Calculated properties

[B3LYP] NaFeAlH6 [P312], -0.75% biaxial strain in the (0001) plane: theoretical smallest direct gap = 3.552 eV
[PET-OMat-S (machine-learned potential)] Zr4WC4 [I4/m]: elastic constant C44 = 116.8 GPa, Poisson's ratio (Hill average) = 0.217, longitudinal speed of sound in a polycrystal = 6.776 km/s, transverse speed of sound in a polycrystal = 4.076 km/s, elastic Debye temperature = 561.7 K
[HSE06] W2Ru5Ir [Amm2]: energy of formation = -0.20 eV/atom
[AM05] Ca2LiAuIn4 [Amm2], on the lattice of Sr2LiAuIn4: density of states within about 0.2 eV of the Fermi level = 0.398 states/eV per atom
[v2-sregTM] ZrSn3Se8, 2D sheet: electron affinity = 5.82 eV
[MACE-MPA-0 (machine-learned potential)] Cs2ThI6 [Fm-3m]: bulk modulus = 6 GPa
[r2SCAN] ordered WS0.5Se0.5Te [P3m1]: theoretical smallest direct gap = 0.299 eV
[r2SCAN+D3(BJ)] Xe [P63/mmc]: volume = 61.2 Å³/atom